Calculated properties

Q: What does HSE06 give for InBi in P4/nmm (remark: doubtful: it includes the strain energy of another functional's geometry)?
A: The formation energy per atom is -0.01 eV atom⁻¹.